DFT results

According to vdW-DF, Mn2NiSi (I4/mmm) has a computed band gap of 0.00 eV. According to DFT-PBEsol, TaCoCu2 (Pmmn) has a computed band gap of 0.00 eV. According to r2SCAN0, Sc2Se2Te (Immm) ((001)-plane biaxial strain: +1%, cell clamped out of plane) has a computed band gap of 2.46 eV. At the r2SCANh level, In4PAsSb2 (Fmm2) shows a computed band gap of 0.38 eV.